DFT results

Calculations on an O atom (neighbours Zn at 2.03 Å (which has 4 O), In at 2.09 Å (5 O), In at 2.12 Å (5 O), In at 2.34 Å (6 O); 2.43 Å from the defect) at an O vacancy (charge +2; the missing O was bonded to 2 In and 2 Zn; nearest metals In at 2.4 Å, Zn at 2.7 Å, In at 2.8 Å, Zn at 3.2 Å and In at 3.6 Å) in amorphous phase of In-Ga-Zn-O with 2:1:2 cation stoichiometry (1 eV broadening, energies calibrated against the measured ZnO peak) with r²SCAN with a full core hole (remark: not checked against measurements; a learned potential made the glass; includes a lasting rearrangement of the glass) yield a peak cross-section of the O K-edge absorption (1st of 2 peaks) of 1.05 Mb and a peak cross-section of the O K-edge absorption (2nd of 2 peaks) of 0.80 Mb. Calculations on the Σ37 (750)[001] symmetric tilt grain boundary in fcc Al with r2SCAN meta-GGA (remark: this method missed its lab check) yield a grain boundary energy of 0.578 J/m² and an excess volume per area of 0.32 Å. With r²SCAN ΔSCF, we obtain for an In atom (neighbours O at 2.08, 2.10, 2.12 and 2.12 Å; H at 1.82 Å; nearest metal In at 3.08 Å; 1.82 Å from the defect) at interstitial H (charge -1; as H on metal; nearest metals In at 1.8 Å, In at 1.9 Å, Zn at 2.2 Å, Zn at 2.9 Å and Zn at 3.2 Å) in amorphous In-Ga-Zn oxide (In:Ga:Zn = 1:1:2) (remark: not checked against measurements; a learned potential made the glass; usually not the lowest form at this charge; includes a lasting rearrangement of the glass; without the cell's charged background, about 0.2 eV higher per unit of positive charge) a core-level In 3d binding-energy shift (relative to its element's mean in the defect-free film) of -0.45 eV. With LAK on r²SCAN geometries, we obtain for an O atom (bonded to 2 Ga and 1 Zn; 3.98 Å from the defect) at an O vacancy holding one H (charge +1; as H on metal; the missing O was bonded to 3 Ga; nearest metals Ga at 1.8 Å, Ga at 2.0 Å, Ga at 2.1 Å, Ga at 2.8 Å and Ga at 3.4 Å) in amorphous phase of In-Ga-Zn-O with 1:4:1 cation stoichiometry (remark: such values missed their lab check; a learned potential made the glass) a quadrupole coupling C_Q of ¹⁷O of 5.89 MHz. Calculations on the etch step (*Si)(*SiH)SiF2 + H2O(g) → (*SiH)SiF2(OH) + *SiH (H2O breaking the Si-Si back bond; once the site has reacted with 1 HF) on Si(110), with one H on each top Si atom (1.25 nm² cell) with RPBE//r²SCAN+rVV10 (remark: r2SCAN+rVV10 missed its lab check on barriers; a higher saddle may lie on the way) yield an activation barrier (from the adsorbed state) of 0.97 eV, a transition-state energy (relative to the separated reactants) of 0.98 eV and a reverse barrier of 2.35 eV. Calculations on a single gas-phase pair of neutral Mo and Bi atoms (classical trajectories on the repulsive branch of the lowest potential curve found, at the stated c.m. energy) with scalar-relativistic r²SCAN (remark: not checked against measurements) yield a momentum-transfer cross section (at 100 eV) of 5.93 Å², a momentum-transfer cross section (at 300 eV) of 3.75 Å², a momentum-transfer cross section (at 1000 eV) of 2.12 Å² and a momentum-transfer cross section (at 3000 eV) of 1.18 Å². With PBEsol ΔSCF on r²SCAN+rVV10 geometries, we obtain for a C atom (in C2H6N; bonded to 3 H and N; one of 2 alike) of reacted ZrCp(NMe2)3 (split into C9H17N2Zr (on Mo and O) and C2H6N (on Mo)) on Mo(110)-(2×1)-O (θ = 1/2, 3-fold hollow sites) (coverage 0.89 × 10¹⁴ cm⁻²) (remark: not checked against measurements; other products may be lower) a core-level C 1s binding-energy shift (relative to C bonded to 3 H and N in gaseous ZrCp(NMe2)3, after adding the adsorbate-free surface's work function) of -0.48 eV. With rev-vdW-DF2, we obtain for CoCp adsorbed on Si-terminated CoSi2(111) precovered with 2.0 Co(Cp) per nm² (in-plane cell area 1.49 nm²) a net Bader charge on the adsorbate of 0.03 e, a work function change on adsorption of -0.05 eV and a highest harmonic wavenumber of the adsorbate of 3149 cm-1. With r2SCAN meta-GGA, we obtain for interstitial Pd in PdSi [Pnma] (remark: not checked against measurements) a migration volume (along b) of -0.6 Å³, a Vineyard attempt frequency (along b) of 25 THz and a magnitude of the saddle's imaginary frequency (along b) of 2.4 THz. With ωB97M-V/C-PCM//B3LYP-D4, we obtain for the aqueous cleavage of the In-O bond of In(OH)2(H2O)-OGa(OH)2(H2O) (a cluster model of an oxide of In, Ga, Zn or Sn, such as IGZO or ITO) by oxalic acid (3 added explicit waters, c(etchant) = 1 mol/L, via initial addition of the new group to the metal) (remark: this method missed its lab check; no saddle was found, so a constrained structure stands in for it; includes the metal's uptake of water; the metal may hold too few waters; forms with a further bridge, which can be much lower, were left out) a Gibbs energy of the second transition state relative to the separated reactants (In-O forms, 25 °C) of -38.3 kJ/mol. Calculations on the aqueous equilibrium [Fe(NH2OH)(H2O)5]³⁺ ⇌ [Fe(NH2O)(H2O)5]²⁺ + H⁺ (ligand, in any protonation state: hydroxylamine) with LC-ωPBE-D3(BJ)/SMD//B3LYP-D4 with no outer waters and a literature proton hydration energy (remark: the same calculation in ωB97M-V/SMD missed its lab check; the method's mean absolute error on like measurements is 4.1 log units; a ligand is largely a radical, so the oxidation state is only formal) yield a pKa at 25 °C of -12.5. Calculations on the reaction O(surface) + 2 HCl(g) → 2 Cl(surface) + H2O(g) on previously adsorbate-free (110) face of rutile-structure SnO2 in which 2 chlorine atoms take the place of each of 2.3 oxygen atoms per nm² (surface area of 1.29 nm² per cell) with HSE06//r²SCAN+rVV10 (remark: not checked against measurements; sensitive to the slab's thickness) yield a mean reaction energy (from zero up to this coverage) of -1.96 eV and a mean reaction energy (from 1.6 per nm² up to this coverage) of -1.80 eV. Calculations on the gas-phase reaction H2O + SiCl(OSiH3)3 → HCl + Si(OH)(OSiH3)3 (second reactant: a molecular model of a chloride; surface modeled: silica) with transition-state theory with Eckart tunneling on ωB97M-V//ωB97X-D3(BJ) (remark: not checked against measurements) yield a log10 of the reaction probability per collision (100 °C, high-pressure limit) of -15.9, a log10 of the reaction probability per collision (200 °C, high-pressure limit) of -13.8, a log10 of the reaction probability per collision (300 °C, high-pressure limit) of -12.3 and a log10 of the reaction probability per collision (400 °C, high-pressure limit) of -11.2. With TASK, we obtain for an O vacancy with added 2 H near the interface of amorphous HfO2 on amorphous InGa3Zn2O8 (5.8 Å into the amorphous HfO2 from interface 1) (remark: one site in one model; a metastable level in HSE06; the passivant doesn't stay bonded at the defect; the same calculation in HSE06 missed its lab check) a transition level above valence band of amorphous InGa3Zn2O8 (+3/+2) of 0.40 eV. Calculations on an N atom (in C12H34HfN4; bonded to H, 2 C and Hf; donating an H bond to O; N-C 1.48 Å, N-Hf 2.30 Å) of reacted Hf(NEtMe)4 (turned into C12H34HfN4 (with H2 from the slab, on O)) on hydroxylated α-cristobalite SiO2(101) (single silanols, 4.9 OH/nm²) (coverage 0.61 × 10¹⁴ cm⁻²) with r²SCAN ΔSCF on r²SCAN+rVV10 geometries (remark: not checked against measurements; other products may be lower) yield a core-level N 1s binding-energy shift (relative to N bonded to 2 C and Hf in gaseous Hf(NEtMe)4) of 2.34 eV, an initial-state part of the N 1s shift (relative to N bonded to 2 C and Hf in gaseous Hf(NEtMe)4) of 2.49 eV and a final-state (screening) part of the N 1s shift (relative to N bonded to 2 C and Hf in gaseous Hf(NEtMe)4) of -0.15 eV. Calculations on ZrAs2 [Pnma] (r2SCAN structure, axes b < a < c) with PBEsol + Boltzmann transport with a constant mean free path (remark: not checked against measurements) yield a transverse orbital magnetoresistance Δρ/ρ (averaged over three axes, with field times mean free path at 100 T nm) of 4.5 %, a transverse orbital magnetoresistance Δρ/ρ (averaged over three axes, with field times mean free path at 1000 T nm) of 140 %, a longitudinal orbital magnetoresistance Δρ/ρ (averaged over three axes, with field times mean free path at 100 T nm) of 1.7 % and a longitudinal orbital magnetoresistance Δρ/ρ (averaged over three axes, with field times mean free path at 1000 T nm) of 30 %.